Calculated properties

When an O atom (bonded to 4 In; 3.65 Å from the defect) at an O vacancy holding one H (charge +1; as H on metal; the missing O was bonded to 3 In; nearest metals In at 1.9 Å, In at 2.0 Å, In at 2.9 Å, In at 3.6 Å and In at 3.7 Å) in amorphous In2O3 is calculated with DFT (r2SCAN) (remark: such values missed their lab check; a learned potential made the glass; the sign means little, as η is near 1), the ¹⁷O NMR quadrupolar coupling parameter C_Q is -1.67 MHz and the asymmetry parameter η of the electric field gradient tensor is 0.91.
We ran HSE06 on r²SCAN geometries on an O atom (bonded to 3 In and 1 Zn; 3.36 Å from the defect) at an O vacancy holding one H (charge +1; as H on metal; the missing O was bonded to 1 In, 1 Ga and 2 Zn; nearest metals Ga at 1.9 Å, Zn at 2.1 Å, Zn at 2.5 Å, In at 2.6 Å and Ga at 3.5 Å) in a-InGaZnO4 cooled at a rate of 3 × 10¹² K/s (remark: such values missed their lab check; a learned potential made the glass; the sign means little, as η is near 1) and found that its ¹⁷O NMR quadrupolar coupling parameter C_Q is -2.36 MHz.
We ran DFT (r2SCAN) on an O atom (of a hydroxyl; neighbours In at 2.18 Å (which has 6 O), In at 2.21 Å (5 O), In at 2.24 Å (6 O); H at 0.988 Å; 0.99 Å from the defect) at interstitial H (charge +1; as a hydroxyl; nearest metals In at 2.5 Å, In at 2.6 Å, In at 2.8 Å, In at 2.9 Å and In at 2.9 Å) in amorphous In-Ga oxide (In:Ga = 3:1) (remark: such values missed their lab check; a learned potential made the glass) and found that its ¹⁷O NMR quadrupolar coupling parameter C_Q is -4.89 MHz and its asymmetry parameter η of the electric field gradient tensor is 0.28.
We ran DFT (r2SCAN) on an O atom (bonded to 4 Zn; 3.66 Å from the defect) at interstitial H (charge -1; as a hydroxyl; nearest metals Zn at 2.3 Å, Zn at 2.4 Å, Zn at 2.5 Å, Zn at 2.7 Å and Zn at 2.9 Å) in non-crystalline In-Zn oxide of metal composition In:Zn = 1:3 (remark: such values missed their lab check; a learned potential made the glass; it may ionize in a larger cell; metals trap two of the electrons, and in HSE06 such forms are almost never as stable as charge +1; includes a lasting rearrangement of the glass; the sign means little, as η is near 1) and found that its ¹⁷O NMR quadrupolar coupling parameter C_Q is -3.19 MHz and its asymmetry parameter η of the electric field gradient tensor is 0.97.
We ran DFT (r2SCAN) on an O atom (bonded to 1 In, 1 Ga and 2 Zn; 2.48 Å from the defect) at an O vacancy holding two H (charge 0; as two H on metals; the missing O was bonded to 2 In and 2 Ga; nearest metals Ga at 1.7 Å, Ga at 2.2 Å, In at 2.4 Å, In at 2.4 Å and Zn at 3.6 Å) in amorphous In-Ga-Zn oxide (In:Ga:Zn = 4:2:3) (remark: such values missed their lab check; a learned potential made the glass) and found that its ¹⁷O NMR quadrupolar coupling parameter C_Q is 4.34 MHz and its asymmetry parameter η of the electric field gradient tensor is 0.22.
We ran HSE06 on r²SCAN geometries on an O atom (bonded to 3 In and 1 Ga; 2.89 Å from the defect) at an O vacancy holding one H (charge -1; as H on metal; the missing O was bonded to 2 In and 1 Ga; nearest metals In at 1.8 Å, In at 2.2 Å, Ga at 2.9 Å, Ga at 3.2 Å and Ga at 3.2 Å) in non-crystalline In-Ga oxide of metal composition In:Ga = 2:1 (remark: such values missed their lab check; a learned potential made the glass; it may ionize in a larger cell; metals trap two of the electrons, and in HSE06 such forms are almost never as stable as charge +1) and found that its ¹⁷O NMR quadrupolar coupling parameter C_Q is -3.75 MHz.
We ran DFT (r2SCAN) on an O atom (neighbours Zn at 1.98 Å (which has 4 O), Zn at 2.03 Å (5 O), In at 2.15 Å (6 O), In at 2.23 Å (5 O); 2.99 Å from the defect) at interstitial H (charge -1; as H on metal; nearest metals Zn at 1.8 Å, In at 1.8 Å, Zn at 3.0 Å, Ga at 3.0 Å and In at 3.0 Å) in amorphous mixed oxide of indium, gallium and zinc in the atomic proportions 2:1:2 (remark: such values missed their lab check; a learned potential made the glass; usually not the lowest form at this charge; includes a lasting rearrangement of the glass) and found that its ¹⁷O NMR quadrupolar coupling parameter C_Q is 2.04 MHz and its asymmetry parameter η of the electric field gradient tensor is 0.70.
When an O atom (bonded to 2 In, 1 Ga and 1 Zn at 1.84 to 2.60 Å) in amorphous mixed oxide of indium, gallium and zinc in the atomic proportions 3:1:2 (pristine structure from quench run 4) is calculated with HSE06 on r²SCAN geometries (remark: such values missed their lab check; a learned potential made the glass), the ¹⁷O NMR quadrupolar coupling parameter C_Q is 4.36 MHz.
We ran LAK on r²SCAN geometries on an O atom (bonded to 2 In and 1 Zn; 2.28 Å from the defect) at interstitial H (charge -1; as a hydroxyl; nearest metals Ga at 2.3 Å, In at 2.4 Å, In at 2.4 Å, Zn at 2.5 Å and Ga at 2.5 Å) in amorphous mixed oxide of indium, gallium and zinc in the atomic proportions 2:2:1 (remark: such values missed their lab check; a learned potential made the glass; it may ionize in a larger cell; metals trap two of the electrons, and in HSE06 such forms are almost never as stable as charge +1) and found that its ¹⁷O NMR quadrupolar coupling parameter C_Q is 4.67 MHz.